First-principles data

When a Va_Cl^{×} center in vacancy-ordered double perovskite rubidium hexachloroplatinate (36-atom simulation cell, with respect to the elemental phases) is calculated with PBEsol, the energy of formation is 1.77 eV.

When ordered Mg1.5Cd0.5MnO3 [Cm] is calculated with PBEsol, the ρ is 4.202 g/cm^3, the mean nearest-neighbor separation is 2.005 Å, the unit-cell edge length a is 17.71 Å, the unit-cell parameter b is 3.332 Å, the unit-cell edge length c is 5.238 Å and the angle between the a and c axes of the conventional cell is 90.27 °.